Calculated properties

crystal, system, theory, remark, result
"hydroxylated m-ZrO2(-111), bridging OH coverage 4.5 nm⁻²", "reaction O-H* + MoCl5 → O-MoCl4* + HCl at a full inhibitor layer of butylphosphonic acid (bound by BuPO3H2 + OH* → PC4H10O3* + H2O; 4.5 per nm²), less one molecule per cell,, 1.33 nm² slab cell, gas phase at 10 Pa", transition-state theory on rev-vdW-DF2//r²SCAN+rVV10, "not checked against measurements; a surface atom is drawn up, over an unknown barrier; an unconfirmed saddle; other bonds change too; the reference layer relaxed to a lower form; the separated products may be too high; with estimated vibrations", "base-10 logarithm of the per-site net rate in s⁻¹ at 250 °C, assuming no competing reactions -11.6; base-10 logarithm of the per-site net rate in s⁻¹ at 400 °C, assuming no competing reactions -9.1; base-10 logarithm of the per-site net rate in s⁻¹ at 550 °C, assuming no competing reactions -7.5"
reaction Ti(C6H6)* → Ti(cyclo[CCHCHCHCHCH])* + H* on Al-terminated Al3Ti(110), -, optB88-vdW//rev-vdW-DF2, this method puts whole depositions too far uphill, reaction energy with each species adsorbed separately 0.73 eV